{"compound": "RbLiMnTe₂", "space_group": "I-4m2, No. 119", "method": "r²SCAN+rVV10", "bulk modulus [GPa]": 23}
{"compound": "VPd₂", "space_group": "Immm, No. 71", "method": "r2SCAN meta-GGA", "bulk modulus [GPa]": 179}